Calculated properties

formula; space group; case; method; c-axis lattice thermal conductivity at 300 K from the Boltzmann transport equation with r2SCAN+U [W m-1 K-1]; measured
WMg3O6; R-3, #148; temperature: 300; r2SCAN+U; 3.39; -
beta-lanthanum scandium borate; R32, #155; temperature: 300; r2SCAN+U; 2.73; LaSc3(BO3)4 (monoclinic, C2/c): thermal conductivity 3.2 W/(m K) (single crystal, 300 K, undoped)
V2CuLiO6; R3, #146; temperature: 300; r2SCAN+U; 2.34; -